[DFT-r2SCAN] Hf2V2C3N (Pmmm, No. 47): heat of formation = -0.89 eV/atom